Computed values

* rhombohedral CrMo₃Ru₂ (R3̄m), +1.2% biaxial strain in the (11-20) plane: HSE06 density of states within about 0.2 eV of the Fermi energy 0.532 states/eV per atom, strain energy 6.125 meV atom⁻¹, mean biaxial stress (tension positive) 5.535 GPa
* cubic HfV₃C₄ (Pm3̄m): GFN1-xTB (tight binding) incompressibility 228 GPa